At the HSE06@PBE level, the (100) surface plane of Cd2ZnTe3 (space group Imm2) (8.9 Å thick film) shows a calculated band gap of 2.23 eV.
According to hybrid DFT (HSE06), the (010) surface plane of Ge2SiC3 (space group Cm) (4.8 Å thick film) has a calculated band gap of 0.00 eV.